## aqueous wet-etch step in which HF breaks the Si-Cl bond of Si(SiH₃)₃-Cl (a cluster model for silicon previously etched with a halogen), 6 added explicit waters, c(etchant) = 1 mol/L, along the associative path
ωB97M-V/SMD//B3LYP-D4 results
remark: this method missed its lab check; rough, as its top isn't a saddle
Gibbs free energy barrier at 25 °C (largest rise from the reactants or any preceding minimum): 30.8 kJ/mol
log₁₀(k_TST/s⁻¹) per bond (25 °C, [etchant] = 1 M): 7.4
log k_2 (Eyring, per bond, k_2 in M⁻¹ s⁻¹, 25 °C, infinite dilution): 7.4

## corundum (Al₂O₃), Hf on the Al site paired with Hf on the Al site, charge -1, spin 1/2, about Ci symmetry, nucleus: Al with 6 O at 1.85 to 1.99 Å, 3.57 Å from the atom with the most spin, mean of 2 alike
PBEsol on HSE06 geometries results
remark: the isotropic part lacks core polarization
²⁷Al Fermi contact coupling A_iso: 11.1 MHz
²⁷Al anisotropic hyperfine constant b (A∥ = a + 2b): 0.60 MHz